Simulation summary

crystal; space group; case; functional; remark; result
(0 1 0)-oriented Mo1 Ti1 surface; Pmmn; 11.0 Å thin film; DFT (r2SCAN); -; "mean NN distance 2.602 Å; height difference between the highest and lowest nuclei in the film 9.414 Å; separation of the closest pair of atoms 2.399 Å"
CsCl-type LaAg; -; -; hybrid DFT (HSE06); doubtful: it includes the strain energy of another functional's geometry; E_f -0.27 eV/atom
SrSnS2; P21/m; (001) surface, 11.8 Å film; DFT (r2SCAN); -; ionization energy 2.78 eV
Co2 Cu1 Ni3; P-3m1; -; MACE-MPA-0 (machine-learned potential); -; "G_Hill 90.59 GPa; Young's modulus (Voigt–Reuss–Hill average) 233.9 GPa; stiffness matrix element C11 331.4 GPa; stiffness matrix element C12 129.4 GPa; stiffness matrix element C13 101.5 GPa; stiffness matrix element C33 350.6 GPa"
S5 Te1 Zr3; P31m; free-standing 2D crystal, 3 layers thick; r²SCAN+D3(BJ); doubtful; ionization energy 6.17 eV
N1 Ni1 Si1 Sr1; P4/nmm; O dopant on a N site, sublattice concentration 1/8; GAM; doubtful: it includes the strain energy of another functional's geometry; substitution energy E_sub -3.21 eV
La1 Pd4 Sr3; P4/mmm; neutral vacant Sr site (8-fold site), 32-atom simulation cell; vdW-DF2; -; DOS near EF (about ±0.4 eV) 0.394 states/eV per atom
LiBi; P4/mmm; (110) surface, 16.5 Å film; vdW-DF-C09; -; DOS near EF (about ±0.2 eV) 0.313 states/eV per atom
Sc4 Si1 Te3; P2/c; Se dopant on a Te site (site 1 of 3), sublattice concentration 1/12; HSE12; -; DOS near EF (about ±0.4 eV) 0.323 states/eV per atom
(1 0 0)-oriented N1 Nb1 O2 Sr1 surface; I4cm; 5.5 Å thin film; vdW-DF2; doubtful: it includes the strain energy of another functional's geometry; specific surface energy 1.12 J m⁻²
MgY2Sc; P4/mmm; (110) surface, 7.4 Å film; DFT (LDA); -; electron work function 3.37 eV
Ag1 Fe1 Sc2; P4/mmm; neutral interstitial Ag, 32-atom simulation cell; DFT (r2SCAN); -; greatest distance moved by any host atom 1.193 Å